Calculations on a Ga atom (bonded to 4 O; 3.86 Å from the defect) at an O vacancy (charge +2; the missing O was bonded to 3 Ga; nearest metals Ga at 2.2 Å, Ga at 2.3 Å, Ga at 2.3 Å, Ga at 3.4 Å and In at 3.4 Å) in amorphous In-Ga oxide (In:Ga = 1:5) with HSE06 on r2SCAN geometries (remark: such values missed their lab check; a learned potential made the glass) yield a nuclear quadrupole coupling constant C_Q of ⁷¹Ga of -15.0 MHz.